crystal, space group, case, functional, remark, result, experimental value
trigonal Ba₃InSb₂O₉, "P3̄m1, no. 164", "V_Sb[0] center, vs. pure elements, 45 atoms/cell", DFT-PBEsol, -, ΔEf 5.75 eV, -
Pd2Se3, R-3c, -, DFT-r2SCAN, -, cell volume per atom 20.4 A^3/atom, -
tetragonal AgCu₃, "P4/mmm, no. 123", "Zn_Ag center, 25% Zn substitution", r2SCAN+SOC, -, electronic density of states near the Fermi level (within about 0.4 eV) 0.281 states/eV per atom, -
trigonal Sc₃Ag₄Ge₂, "P31m, no. 157", "Nᵢ[0] center, cell size N_atoms = 27", r2SCAN+SOC, -, electronic density of states near the Fermi level (within about 0.4 eV) 0.431 states/eV per atom, -
tetragonal LaNbPO (1 0 0), "P4/nmm, no. 129", d_slab = 12.0 Å, DFT-PBEsol, -, work function Φ 3.48 eV, -
tetragonal Sc₂NbPt₉, "P4/mmm, no. 123", "Er_Sc center, 1/4 substitution", DFT-HSE06, doubtful, electronic density of states near the Fermi level (within about 0.4 eV) 0.294 states/eV per atom, -
trigonal Hf₂TiC₃, "P3̄m1, no. 164", "P_C center (site 3 of 4), 1/24 substitution", PET-MAD-S 1.6 (machine-learned potential), -, substitution energy E_sub 0.63 eV, -
double perovskite In₂MnNiO₆ (0 1 0), -, d_slab = 5.3 Å, DFT-HSE06, -, surface energy 1.36 J m⁻², -
TmCo2B2C, I4/mmm, -, PBEsol+SOC, -, net spin moment 0.32 μB per atom, "TmCo2B2C (phase not stated): saturation moment per atom 0.75 μB (0.65 K, at 15 T)"
hexagonal LaCu₃Ni₂, "P6/mmm, no. 191", -, DFT-PBEsol, -, electronic density of states near the Fermi level (within about 0.4 eV) 0.423 states/eV per atom, -
orthorhombic silicon monoselenide, "Cmc2₁, no. 36", "freestanding sheet, 3-layer", vdW-DF-cx, -, ionization potential (IP) 5.02 eV, -
monoclinic Rb₂VF₂Cl₄ (1 1 0), "C2/m, no. 12", d_slab = 16.8 Å, DFT-HSE06, -, largest single-site spin moment (m_max) 0.810 μB, -